Simulation summary

HeAl2F6 (space group Fd-3m) by the Bethe-Salpeter equation (on r²SCAN's bands) -> BSE binding energy of the lowest singlet exciton 2.672 eV, energy offset ΔE of the lowest optically bright exciton from the lowest singlet state 411 meV, first bright exciton's total oscillator strength 12.74 per nm³, oscillator strength of the first bright exciton along its strongest polarization direction 12.7 per nm³, ΔEST 343.4 meV
SnWO4 (space group P213) by the Bethe-Salpeter equation (on r²SCAN's bands) -> BSE binding energy of the lowest singlet exciton 0.881 eV, energy offset ΔE of the lowest optically bright exciton from the lowest singlet state 15 meV, offset above S1 of the lowest singlet exciton that is not optically dark 15 meV, first bright exciton's total oscillator strength 0.62 per nm³, oscillator strength of the first bright exciton along its strongest polarization direction 0.6 per nm³, ΔEST 258.0 meV
Ba2LuO3Br (space group P4/nmm), gap: HSE06 by the Bethe-Salpeter equation (on r²SCAN's bands) -> BSE binding energy of the lowest singlet exciton 0.410 eV, ΔEST 4.0 meV
Y2Si2O7 (space group P21/m), gap: HSE06 by the Bethe-Salpeter equation (on r²SCAN's bands) -> BSE binding energy of the lowest singlet exciton 0.939 eV, energy offset ΔE of the lowest optically bright exciton from the lowest singlet state 237 meV, offset above S1 of the lowest singlet exciton that is not optically dark 40 meV, first bright exciton's total oscillator strength 0.89 per nm³, oscillator strength of the first bright exciton along its strongest polarization direction 2.7 per nm³, ΔEST 98.0 meV
LiPF6 (space group R-3) by the Bethe-Salpeter equation (on r²SCAN's bands) -> BSE binding energy of the lowest singlet exciton 3.053 eV, energy offset ΔE of the lowest optically bright exciton from the lowest singlet state 904 meV, first bright exciton's total oscillator strength 0.25 per nm³, oscillator strength of the first bright exciton along its strongest polarization direction 0.4 per nm³, ΔEST 515.2 meV
potassium sodium aluminum hydride K2NaAlH5 (space group C2), gap: G0W0 by the Bethe-Salpeter equation (on r²SCAN's bands) -> BSE binding energy of the lowest singlet exciton 0.332 eV, energy offset ΔE of the lowest optically bright exciton from the lowest singlet state 37 meV, offset above S1 of the lowest singlet exciton that is not optically dark 0.000 meV, first bright exciton's total oscillator strength 0.44 per nm³, oscillator strength of the first bright exciton along its strongest polarization direction 1.3 per nm³, ΔEST 136.3 meV
Cs5IBr4 (space group C2/m), gap: HSE06 by the Bethe-Salpeter equation (on r²SCAN's bands) -> BSE binding energy of the lowest singlet exciton 0.677 eV
radium thorium bromide RaThBr6 (space group C2/c), gap: HSE06 by the Bethe-Salpeter equation (on r²SCAN's bands) -> BSE binding energy of the lowest singlet exciton 1.660 eV, offset above S1 of the lowest singlet exciton that is not optically dark 219 meV, ΔEST 27.8 meV
Li2MoO4 (space group I-42d), gap: HSE06 by the Bethe-Salpeter equation (on r²SCAN's bands) -> BSE binding energy of the lowest singlet exciton 2.599 eV, energy offset ΔE of the lowest optically bright exciton from the lowest singlet state 295 meV, first bright exciton's total oscillator strength 0.57 per nm³, oscillator strength of the first bright exciton along its strongest polarization direction 0.9 per nm³, ΔEST 493.2 meV
potassium lutetium tantalum oxide KLuTa2O7 (space group I-4m2) by the Bethe-Salpeter equation (on r²SCAN's bands) -> BSE binding energy of the lowest singlet exciton 0.435 eV, energy offset ΔE of the lowest optically bright exciton from the lowest singlet state 0.000 meV
TiO2(B) (space group C2/m) by the Bethe-Salpeter equation (on r²SCAN's bands) -> BSE binding energy of the lowest singlet exciton 0.729 eV, energy offset ΔE of the lowest optically bright exciton from the lowest singlet state 8 meV, first bright exciton's total oscillator strength 0.43 per nm³, oscillator strength of the first bright exciton along its strongest polarization direction 1.3 per nm³, ΔEST 38.5 meV [experimental value: TiO2 (rutile, P42/mnm): exciton binding energy 6 meV, or 0.006 eV]
ScAl(OH)6 (space group R-3) by the Bethe-Salpeter equation (on r²SCAN's bands) -> BSE binding energy of the lowest singlet exciton 1.859 eV, energy offset ΔE of the lowest optically bright exciton from the lowest singlet state 78 meV, offset above S1 of the lowest singlet exciton that is not optically dark 0.000 meV, first bright exciton's total oscillator strength 0.11 per nm³, oscillator strength of the first bright exciton along its strongest polarization direction 0.2 per nm³, ΔEST 106.0 meV
lutetium magnesium titanium oxide Lu2MgTiO6 (space group P21/c), gap: HSE06 by the Bethe-Salpeter equation (on r²SCAN's bands) -> BSE binding energy of the lowest singlet exciton 1.068 eV, energy offset ΔE of the lowest optically bright exciton from the lowest singlet state 0.000 meV, first bright exciton's total oscillator strength 0.26 per nm³, oscillator strength of the first bright exciton along its strongest polarization direction 0.8 per nm³, ΔEST 201.3 meV
CaSO4 (space group I41/amd) by the Bethe-Salpeter equation (on r²SCAN's bands) -> BSE binding energy of the lowest singlet exciton 1.169 eV, energy offset ΔE of the lowest optically bright exciton from the lowest singlet state 245 meV, first bright exciton's total oscillator strength 2.86 per nm³, oscillator strength of the first bright exciton along its strongest polarization direction 4.3 per nm³
rubidium lithium titanium sulfide RbLi3TiS4 (space group R3m) by the Bethe-Salpeter equation (on r²SCAN's bands) -> BSE binding energy of the lowest singlet exciton 1.812 eV, energy offset ΔE of the lowest optically bright exciton from the lowest singlet state 195 meV, first bright exciton's total oscillator strength 0.21 per nm³, oscillator strength of the first bright exciton along its strongest polarization direction 0.6 per nm³, ΔEST 208.7 meV
TlAuF4 (space group P4/mbm), gap: HSE06 by the Bethe-Salpeter equation (on r²SCAN's bands) -> BSE binding energy of the lowest singlet exciton 2.341 eV, energy offset ΔE of the lowest optically bright exciton from the lowest singlet state 1503 meV, first bright exciton's total oscillator strength 1.04 per nm³, oscillator strength of the first bright exciton along its strongest polarization direction 1.6 per nm³, ΔEST 459.5 meV